First-principles data

## strontium tin fluoride SrSnF<sub>6</sub> [P4<sub>2</sub>/m, #84]
rev-vdW-DF2 results
volume per atom: 14.8 Å^3/atom

## ZrTa<sub>4</sub>H<sub>2</sub>S [P4/nmm, #129]
r2SCAN results
heat of formation: -0.48 eV per atom

## hafnium copper arsenide HfCu<sub>2</sub>As<sub>2</sub> [P-3m1, #164]
r2SCAN results
volume per atom: 16.9 Å^3/atom

## MgZnAl<sub>2</sub>GeTe<sub>3</sub> [Pmm2, #25]
HSE06 results
volume per atom: 29.0 Å^3/atom